DFT-r2SCAN run on Tm5NiAl2 in I4/mcm (remark: 4f moments left out; the magnetic order is undecided) finished: magnetic moment = 0.12 Bohr magnetons per atom
r2SCAN+rVV10 run on tetragonal Tl3Bi2O4Cl3 in P4/mmm finished: magnetic moment = 0.00 Bohr magnetons per atom
r2SCAN+rVV10 run on hexagonal CsNbCl6 (cesium hexachloroniobate(V)) in P6_3mc finished: magnetic moment = 0.00 Bohr magnetons per atom
DFT-r2SCAN run on cubic ordered YMg0.5Cd0.5 in Fm-3m finished: magnetic moment = 0.07 Bohr magnetons per atom